DFT results

* planar-constrained layered hexagonal phase of AlN with 2.08% of the cations replaced by Ti and 2.08% of the anions by C, σ = 0, single SQS configuration, Al47TiCN47: HSE06 on r2SCAN+rVV10 geometries (remark: this method missed its lab check) theoretical band gap (counting any defect levels) 3.68 eV
* (Ba,Nb)-codoped Hf0.5Zr0.5O2 in the non-polar Pbcn phase, with Ba on 6.25% and Nb on 12.5% of cation sites, σ = 0, single SQS configuration, Hf13Zr13Nb4Ba2O64: HSE06 on r2SCAN+rVV10 geometries (remark: not checked against measurements) theoretical band gap (counting any defect levels) 4.59 eV